Simulation summary

Within r²SCAN+U and HSE06, Li$_{2}$MnBr$_{4}$ [Cmmm, orthorhombic] is found to have a static dielectric constant κ of 10.9.